Crystal, Symmetry, Case, Method, Remark, Result
Mg3 Rh2 Y3 Zn1, P-62m, -, WC, doubtful: it includes the strain energy of another functional's geometry, formation energy -0.49 eV/atom
Br1 Co1 O2 Sr1, Cmcm, -, r2SCAN, -, density of states within about 0.4 eV of the Fermi level 0.111 states/eV per atom; spin polarisation near the Fermi level -99.99 %; largest spin moment on one atom 1.706 μB
InGaTe2, P-3m1, "sheet, 2 layers", LDA, -, electron affinity 4.44 eV
Au1 Bi1 Cu1 In1 (11-20) surface, P3m1, slab thickness = 8.7 Å, MS-PBEl, doubtful: it includes the strain energy of another functional's geometry, surface energy 0.69 J/m2